First-principles data

Task: estimate the GGA-PBE result for Al2CsGe2La (space group Pmm2, orthorhombic) (-1.2% biaxial strain in the (001) plane) (remark: doubtful).
Answer: strain energy Es 2.374 meV/atom

Task: estimate the HSE result for BaO6PbSn2 (space group P4/mmm, tetragonal).
Answer: calculated bandgap energy 2.85 eV